Calculated properties

With DFT-r2SCAN, we obtain for MgCo in Fd-3m a states at the Fermi level of 0.75 per eV per atom.
Calculations on La<sub>4</sub>NiCu<sub>3</sub> in Pmm2 with DFT-r2SCAN yield a mean Bader charge (La) of 1.11 e, a mean Bader charge (Ni) of -1.19 e and a mean Bader charge (Cu) of -1.08 e.